HSE06 on r2SCAN geometries predicts that an H atom (neighbours Ga at 1.54 Å (which has 3 O); nearest O at 2.62 and 2.85 Å) at an O vacancy holding one H (charge -1; as H on metal; the missing O was bonded to 1 In, 1 Ga and 1 Zn; nearest metals In at 1.7 Å, Zn at 1.8 Å, Ga at 2.3 Å, In at 3.7 Å and In at 4.2 Å) in low-density a-InGaZnO4 (ρ = 4.75 g/cm³) (remark: such values missed their lab check, which had only other elements; a learned potential made the glass; metals trap two of the electrons, and in HSE06 such forms are almost never as stable as charge +1) has a nuclear quadrupole coupling constant C_Q of ²H of 0.079 MHz and an electric field gradient asymmetry parameter of 0.06.

DFT-r2SCAN gives an H atom (neighbours Zn at 1.71 Å (which has 4 O), Ga at 1.76 Å (5 O); nearest O at 2.55 and 2.60 Å) at interstitial H (charge -1; as H on metal; nearest metals Zn at 1.7 Å, Ga at 1.8 Å, In at 2.6 Å, Ga at 3.2 Å and Zn at 3.2 Å) in amorphous InGaZnO_x (In/Ga/Zn molar ratio 3/1/2) (remark: such values missed their lab check, which had only other elements; a learned potential made the glass; usually not the lowest form at this charge) a nuclear quadrupole coupling constant C_Q of ²H of -0.040 MHz and an electric field gradient asymmetry parameter of 0.79.

DFT-r2SCAN predicts that an H atom (neighbours In at 1.80 Å (which has 4 O); nearest O at 2.47 and 2.69 Å) at interstitial H (charge -1; as H on metal; nearest metals In at 1.8 Å, Zn at 2.3 Å, Zn at 2.7 Å, Zn at 2.9 Å and Zn at 3.0 Å) in amorphous In-Zn-O with In:Zn = 1:1 (remark: such values missed their lab check, which had only other elements; a learned potential made the glass; usually not the lowest form at this charge; includes a lasting rearrangement of the glass) has a nuclear quadrupole coupling constant C_Q of ²H of 0.050 MHz and an electric field gradient asymmetry parameter of 0.02.

LAK on r2SCAN geometries gives an H atom (neighbours In at 1.84 Å (which has 5 O), Ga at 1.87 Å (4 O); nearest O at 2.43 and 2.47 Å; H at 2.16 Å) at an O vacancy holding two H (charge 0; as two H on metals; the missing O was bonded to 3 In and 1 Zn; nearest metals Zn at 2.1 Å, In at 2.2 Å, In at 2.3 Å, In at 2.5 Å and Zn at 3.1 Å) in amorphous InGaZnO_x (In/Ga/Zn molar ratio 4/2/3) (remark: such values missed their lab check, which had only other elements; a learned potential made the glass; the sign means little, as η is near 1) a nuclear quadrupole coupling constant C_Q of ²H of 0.035 MHz and an electric field gradient asymmetry parameter of 0.88.

LAK on r2SCAN geometries predicts that an H atom (of a hydroxyl; nearest O at 0.972 and 2.36 Å; its O has In at 2.17 Å (which has 6 O), In at 2.21 Å (6 O), In at 2.63 Å (5 O)) at an O vacancy holding two H (charge +2; as one H on metal and a hydroxyl; the missing O was bonded to 2 In, 1 Ga and 1 Zn; nearest metals Zn at 2.0 Å, Ga at 2.1 Å, In at 2.5 Å, In at 2.9 Å and Ga at 3.2 Å) in amorphous InGaZnO_x (In/Ga/Zn molar ratio 1/2/1) (remark: such values missed their lab check, which had only other elements; a learned potential made the glass) has a nuclear quadrupole coupling constant C_Q of ²H of 0.283 MHz and an electric field gradient asymmetry parameter of 0.02.

HSE06 on r2SCAN geometries predicts that an H atom (neighbours Zn at 1.60 Å (which has 3 O), In at 2.25 Å (4 O); nearest O at 2.44 and 2.56 Å) at interstitial H (charge -1; as H on metal; nearest metals Zn at 1.6 Å, In at 2.3 Å, In at 2.5 Å, Zn at 2.8 Å and In at 3.1 Å) in amorphous In-Zn-O with In:Zn = 1:2 (remark: such values missed their lab check, which had only other elements; a learned potential made the glass; the structure isn't a minimum in HSE06; usually not the lowest form at this charge; includes a lasting rearrangement of the glass) has a nuclear quadrupole coupling constant C_Q of ²H of 0.048 MHz and an electric field gradient asymmetry parameter of 0.38.

LAK on r2SCAN geometries predicts that an H atom (of a hydroxyl; nearest O at 0.984 and 1.89 Å; its O has Zn at 2.01 Å (which has 4 O), Ga at 2.03 Å (4 O)) at interstitial H (charge -1; as a hydroxyl; nearest metals Zn at 2.6 Å, Ga at 2.6 Å, Ga at 2.7 Å, In at 3.3 Å and In at 3.3 Å) in amorphous InGaZnO_x (In/Ga/Zn molar ratio 1/3/2) (remark: such values missed their lab check, which had only other elements; a learned potential made the glass; metals trap two of the electrons, and in HSE06 such forms are almost never as stable as charge +1) has a nuclear quadrupole coupling constant C_Q of ²H of 0.238 MHz and an electric field gradient asymmetry parameter of 0.04.

DFT-r2SCAN gives an H atom (neighbours Zn at 1.65 Å (which has 3 O), In at 2.04 Å (5 O); nearest O at 2.78 and 2.94 Å) at an O vacancy holding one H (charge +1; as H on metal; the missing O was bonded to 1 In, 1 Ga and 1 Zn; nearest metals Zn at 1.7 Å, In at 2.1 Å, Ga at 2.5 Å, Ga at 3.0 Å and Zn at 3.6 Å) in amorphous InGaZnO_x (In/Ga/Zn molar ratio 2/1/1) (remark: such values missed their lab check, which had only other elements; a learned potential made the glass; includes a lasting rearrangement of the glass) a nuclear quadrupole coupling constant C_Q of ²H of 0.057 MHz and an electric field gradient asymmetry parameter of 0.29.

DFT-r2SCAN predicts that an H atom (of a hydroxyl; nearest O at 0.988 and 1.80 Å; its O has Zn at 1.93 Å (which has 4 O), Zn at 2.06 Å (4 O)) at interstitial H (charge -1; as a hydroxyl; nearest metals Zn at 2.4 Å, Zn at 2.4 Å, Zn at 2.6 Å, Zn at 2.6 Å and Zn at 3.3 Å) in amorphous Ga-Zn-O with Ga:Zn = 1:5 (remark: such values missed their lab check, which had only other elements; a learned potential made the glass; it may ionize in a larger cell; metals trap two of the electrons, and in HSE06 such forms are almost never as stable as charge +1; includes a lasting rearrangement of the glass) has a nuclear quadrupole coupling constant C_Q of ²H of 0.228 MHz and an electric field gradient asymmetry parameter of 0.03.

DFT-r2SCAN predicts that an H atom (of a hydroxyl; nearest O at 0.976 and 2.31 Å; its O has Zn at 2.03 Å (which has 5 O), Zn at 2.10 Å (4 O), In at 2.23 Å (5 O)) at interstitial H (charge +1; as a hydroxyl; nearest metals Zn at 2.5 Å, Zn at 2.6 Å, In at 2.8 Å, Zn at 2.9 Å and Zn at 3.0 Å) in amorphous In-Ga-Zn oxide (In:Ga:Zn = 2:1:2) (remark: such values missed their lab check, which had only other elements; a learned potential made the glass) has a nuclear quadrupole coupling constant C_Q of ²H of 0.270 MHz and an electric field gradient asymmetry parameter of 0.02.

HSE06 on r2SCAN geometries gives an H atom (of a hydroxyl; nearest O at 0.986 and 2.01 Å; its O has Zn at 1.97 Å (which has 4 O), Zn at 2.05 Å (4 O), In at 2.31 Å (5 O)) at interstitial H (charge -1; as a hydroxyl; nearest metals Zn at 2.4 Å, Zn at 2.4 Å, Zn at 2.5 Å, Ga at 2.8 Å and In at 3.0 Å) in amorphous In-Ga-Zn oxide (In:Ga:Zn = 1:1:2) (remark: such values missed their lab check, which had only other elements; a learned potential made the glass; it may ionize in a larger cell; metals trap two of the electrons, and in HSE06 such forms are almost never as stable as charge +1) a nuclear quadrupole coupling constant C_Q of ²H of 0.240 MHz and an electric field gradient asymmetry parameter of 0.03.

DFT-r2SCAN gives an H atom (neighbours In at 1.87 Å (which has 5 O), In at 1.88 Å (5 O); nearest O at 2.47 and 2.47 Å) at interstitial H (charge -1; as H on metal; nearest metals In at 1.9 Å, In at 1.9 Å, Ga at 2.7 Å, Ga at 2.8 Å and Ga at 3.3 Å) in amorphous In-Ga-O with In:Ga = 1:2 (remark: such values missed their lab check, which had only other elements; a learned potential made the glass; usually not the lowest form at this charge) a nuclear quadrupole coupling constant C_Q of ²H of 0.067 MHz and an electric field gradient asymmetry parameter of 0.17.

DFT-r2SCAN predicts that an H atom (of a hydroxyl; nearest O at 0.987 and 1.76 Å; its O has Ga at 1.87 Å (which has 4 O), Ga at 2.22 Å (4 O), In at 2.36 Å (6 O)) at interstitial H (charge -1; as a hydroxyl; nearest metals Ga at 2.4 Å, Ga at 2.5 Å, In at 2.7 Å, In at 2.7 Å and Ga at 2.7 Å) in amorphous In-Ga-O with In:Ga = 1:1 (remark: such values missed their lab check, which had only other elements; a learned potential made the glass; metals trap two of the electrons, and in HSE06 such forms are almost never as stable as charge +1; includes a lasting rearrangement of the glass) has a nuclear quadrupole coupling constant C_Q of ²H of 0.228 MHz and an electric field gradient asymmetry parameter of 0.02.